Calculated properties

harmonic transition-state theory on rev-vdW-DF2 run on Si2H6* dissociation to SiH3SiH2* + H* on F/Mo(110) with 10.7 F atoms/nm², simulation cell of 1.12 nm² in the surface plane (remark: this method missed its lab check on clean surfaces' barriers; the layer rearranges into a higher form than its reference, and a lower one may exist; an adsorbed state may be short-lived; it may split as it lands; the layer has a lower arrangement that the search missed) finished: log10 k_f(200 °C) in s⁻¹ = 11.4, log10 k_f(300 °C) in s⁻¹ = 11.6, log10 k_f(400 °C) in s⁻¹ = 11.6